| Crystal | Case | Functional | Height gained by the chlorine atom after 16.07 fs [Å] | Height gained by the chlorine atom after 39.5 fs [Å] | Height gained by the chlorine atom after 69.51 fs [Å] | Height gained by the chlorine atom after 100.42 fs [Å] | Height gained by the chlorine atom after 128.14 fs [Å] | Height gained by the chlorine atom after 155.96 fs [Å] |
|---|---|---|---|---|---|---|---|---|
| Si(111) surface with every top-layer atom capped by a single Cl | recoil ejection of Cl from the surface, kick 50° from the outward normal at a random open azimuth to the Cl atom, which has 1 Cl-Si bond to the surface and is outermost, 1.15 nm² cell at 0 K, one trajectory after a recoil of 6.139 eV | r2SCAN molecular dynamics | 0.54 | 1.04 | 1.53 | 2.07 | 2.54 | 3.00 |